Simulation summary

Formula & System & Functional & Remark & E_ads for reactive adsorption from the gas phase (negative if exothermic) [eV] \\
\hline
C₂H₄ on the Si(100)-(2×1):Cl surface, one Cl on every dimer atom & coverage 0.85 per nm², reacted: 2 of its C on 1 Si, inserted into a surface bond, and in the surface 1 Si-Si bond opened & ωB97M-V//r2SCAN+rVV10 & not checked against measurements; other products may be lower & -0.81 \\
GeH₄ on Ru(0001) bearing a (2×2) quarter layer of O at hcp sites & coverage 0.99 per nm², reacted: split into GeH3 (on Ru) and H (on Ru), 1 Ge-H bond opened & rev-vdW-DF2 & not checked against measurements & -1.84 \\
HBr adsorbate on the clean (100) surface of copper & coverage 0.99 per nm², reacted: split into Br (on Cu) and H (on Cu), 1 Br-H bond opened & r2SCAN+rVV10 & this method missed its lab check; other products may be lower & -2.24 \\
Zr(NMe2)4 adsorbed on hydroxylated monoclinic HfO2(-111), with 2.3 terminal OH, 2.3 bridging OH and 2.3 H2O per nm² & coverage 0.76 per nm², reacted: ZrC8H26N4 (with H2 from the surface, on O) & r2SCAN+rVV10 & not checked against measurements; other products may be lower & -2.08 \\
NH adsorbed on α-quartz SiO2(0001) with 9.7 geminal silanols per nm² & coverage 0.70 per nm², reacted: NOH2 (with OH from the surface, on Si) & HSE06-D3//r2SCAN+rVV10 & the same calculation in r2SCAN+rVV10 missed its lab check; other products may be lower & -1.40 \\
HfCl₄ adsorbed on bare rutile-phase TiO₂(110) & coverage 0.87 per nm², reacted: split into HfCl3 (on O and Ti) and Cl (on Ti), 1 Hf-Cl bond opened & rev-vdW-DF2//r2SCAN+rVV10 & not checked against measurements; depends on the slab's thickness; other products may be lower & -2.67 \\
Mo(NtBu)2(NMe2)2 adsorbed on bare Mo(110) & coverage 0.65 per nm², reacted: split into MoC10H24N3 (on Mo) and C2H6N (on Mo), 1 Mo-N bond opened & rev-vdW-DF2 & the same calculation in r2SCAN+rVV10 missed its lab check; other products may be lower & -5.27 \\
Al(CH3)2Cl/Ti(0001) (clean surface) & coverage 0.84 per nm², reacted: split into AlCH3 (on Ti), CH3 (on Ti) and Cl (on Ti), 1 Al-C and 1 Al-Cl bonds opened & rev-vdW-DF2 & the same calculation in r2SCAN+rVV10 missed its lab check; the program warned about an electronic state; counts from the monomer, though the vapour can be largely dimers; other products may be lower & -4.21 \\